DFT results

Hg₂Li₂PSb [R3m, No. 160], uniaxially strained by -0.5% along [11̄00] by HISS+SOC -> V/N 21 Å³/atom